Calculated properties

CrTiZrN3 [I4mm], (110) surface, 8.7 Å film
functional: r2SCAN+rVV10
work function: 2.82 eV

TaPd3 [Pmmn, orthorhombic], (001)-oriented surface, thickness t = 14.5 Å
functional: r²SCAN
work function: 4.77 eV

SrPd2Sb2, (100) film, about 14 Å thick
functional: r²SCAN
work function: 4.08 eV

Ag2WSe4, point defect Ta_W in a sheet, sublattice concentration 1/4
functional: r²SCAN
work function: 5.73 eV

Sc2NO [C2/c, monoclinic], (001)-oriented surface, thickness t = 11.1 Å
functional: HSE
work function: 1.63 eV

Nb4Au [C2/m], (001) surface, 5.4 Å film
functional: HSE
work function: 3.72 eV

Rh6NiAl5 [Cmmm, orthorhombic], (010)-oriented surface, thickness t = 18.8 Å
functional: GGA-PBEsol
work function: 4.96 eV

TiMn2Pt3 [Cmmm, orthorhombic], (010)-oriented surface, thickness t = 5.9 Å
functional: DFT-LDA
remark: not the ground state
work function: 4.63 eV

MnNiCu2 [I4/mmm], (100) surface, 5.3 Å film
functional: HSE
work function: 4.03 eV

LaPdMnGe2 [I-4m2, tetragonal], (100)-oriented surface, thickness t = 4.2 Å
functional: GGA-PBEsol
work function: 3.72 eV

NbPd [C2/m, monoclinic], (100)-oriented surface, thickness t = 18.1 Å
functional: GGA-PBEsol
work function: 4.45 eV

Ti2TaNi2Al5 [P4/mbm, tetragonal], (100)-oriented surface, thickness t = 17.2 Å
functional: HSE
work function: 4.08 eV

ScAu3 [Pmmn, orthorhombic], (100)-oriented surface, thickness t = 4.8 Å
functional: DFT-LDA
work function: 4.86 eV

CaRu2C2 [I4/mmm, tetragonal], (100)-oriented surface, thickness t = 7.5 Å
functional: HISS+SOC
work function: 4.50 eV

Au2InSn, (11-20)-oriented film, roughly 8 angstroms thick, using the ordered phase's crystallographic axes, outermost indium atoms replaced by bismuth
functional: r²SCAN
work function: 4.17 eV

Ga2Al2BAs5 [R3m, rhombohedral], (11-20)-oriented surface, thickness t = 5.8 Å
functional: GGA-PBEsol
work function: 4.76 eV

Heusler NbNi2Ga [Fm-3m, cubic], (110)-oriented surface, thickness t = 8.4 Å
functional: MS1
work function: 4.29 eV

Pd2AuSn4 [C2/m, monoclinic], (110)-oriented surface, thickness t = 3.7 Å
functional: SG4
work function: 4.26 eV

Nb5Ir4Pd [P4/mmm, tetragonal], (101)-oriented surface, thickness t = 8.4 Å
functional: HSE
work function: 4.00 eV

Ru5Pt2 [Immm], (010) surface, 3.8 Å film
functional: GGA-PBEsol
work function: 5.22 eV

Nb6WRh [I4/mmm, tetragonal], (100)-oriented surface, thickness t = 9.1 Å
functional: r2SCAN+SOC
work function: 4.38 eV

BaCu2In [R-3m, rhombohedral], (11-20)-oriented surface, thickness t = 4.5 Å
functional: r²SCAN
work function: 3.02 eV

ScSnTe [P4/nmm, tetragonal], (101)-oriented surface, thickness t = 11.1 Å
functional: MGGAC
work function: 4.96 eV

YZrAs, (100)-oriented film, ~8 Å thick, indexed on the ordered crystal's axes
functional: HISS
work function: 3.69 eV